YRhTe [F-43m, No. 216] by r2SCAN shifted to the HSE06 gap -> RI (long-wavelength limit) 3.74, high-frequency relative permittivity 14.0, 589 nm refractive index 4.05, absorption threshold for vertical transitions at α = 1 μm⁻¹ 0.94 eV, theoretical absorption threshold measured from the band-gap energy 0.06 eV, absorption threshold for vertical transitions at α = 10 μm⁻¹ 1.53 eV
Ca₇As₃N₂ [Cmmm, No. 65] by r2SCAN+rVV10 -> ρ × λ (worst axis) 78.2 ×10⁻¹⁶ Ω m²
SrCa₄Ir [Immm, No. 71] by DFT-r2SCAN -> number of electrons in occupied 5d states per Ir atom 8.7, DOS-weighted average of E − EF over occupied Ir 5d states -2.18 eV
PtRhO₄ [I4₁md, No. 109] by DFT-r2SCAN -> μ_Pt 0.07 Bohr magnetons, μ_Rh 0.33 Bohr magnetons
NaP₃O₈ [C2/m, No. 12] by r2SCAN shifted to the HSE06 gap -> RI (long-wavelength limit) 1.61, high-frequency relative permittivity 2.61, 589 nm refractive index 1.63, Δn(λ → ∞) 0.037, Δn at 589 nm 0.038, Vd 83
Ba₂PdZn₆ [P-3m1, No. 164] by DFT-r2SCAN -> first-neighbor distance r(Pd–Zn) 2.58 Å, first-neighbor distance r(Ba–Zn) 3.34 Å
Pd₅ZnIn₂ [Pbam, No. 55] by DFT-r2SCAN -> density of states at the Fermi level 0.22 per eV per atom
CaLa₄Ga₅ [P4/mmm, No. 123] by DFT-r2SCAN -> ρ × λ (worst axis) 33.7 ×10⁻¹⁶ Ω m²
LaMgIrIn3 [Pmma] by DFT-r2SCAN -> number of electrons in occupied 5s states per In atom 1.1, DOS-weighted average of E − EF over occupied In 5s states -5.71 eV, number of electrons in occupied 5p states per In atom 2.3, DOS-weighted average of E − EF over occupied In 5p states -2.68 eV
CaAgSb [P21/m] by r2SCAN+rVV10 -> first-neighbor distance r(Ag–Sb) 2.84 Å, first-neighbor distance r(Ca–Sb) 3.16 Å
Ca₂Pt₄ZnSi₃ [P-4m2, No. 115] by DFT-r2SCAN -> average volume per atom 18 Å3/atom
Sr₃Cu₂O₄F₂ [I4/mmm, No. 139] by DFT-r2SCAN -> effective mass of conduction electrons within the a–b plane 0.63 m₀
La₄Ir₂Pd [C2/m, No. 12] by DFT-r2SCAN -> Fermi-level density of states g(EF) in the presence of SOC 0.82 per eV per atom
HfTiNb₁₄ [Cmmm, No. 65] by DFT-r2SCAN -> reflectance (λ = 450 nm) 53 %, reflectance (λ = 550 nm) 52 %, reflectance (λ = 633 nm) 57 %, reflectance (λ = 650 nm) 59 %
MgAl [Pmma, No. 51] by DFT-r2SCAN -> Al 3p projected DOS at the Fermi level (states/eV per Al atom) 0.38
Zn(HSeO₃)₂·2H₂O [P2₁/c, No. 14] by r2SCAN+rVV10 -> number of electrons in occupied 2p states per O atom 5.0, DOS-weighted average of E − E_VBM over occupied O 2p states -3.13 eV